At the DFT (r2SCAN) level, orthorhombic NaBi(CO3)2 (#23) shows a computed least direct gap of 4.35 eV.
According to hybrid DFT (HSE06), triclinic CsBaAsP6 (#1) has a computed least direct gap of 2.47 eV.
According to hybrid DFT (HSE06), layered perovskite Rb2MnF4 has a computed least direct gap of 4.98 eV.
At the hybrid DFT (HSE06) level, tetragonal TlCuZnSe2 (#119) shows a computed least direct gap of 1.67 eV.
At the hybrid DFT (HSE06) level, γ-AgI shows a computed least direct gap of 2.50 eV. As measured, it has a band gap of 2.8 eV (zincblende).
At the hybrid DFT (HSE06) level, orthorhombic Cs2PbO3 (#63) shows a computed least direct gap of 2.98 eV.
At the DFT (r2SCAN) level, monoclinic Cs2KFe3F12 (#12) shows a computed least direct gap of 2.04 eV.
According to hybrid DFT (HSE06), SrAs (P-62m) has a computed least direct gap of 1.52 eV.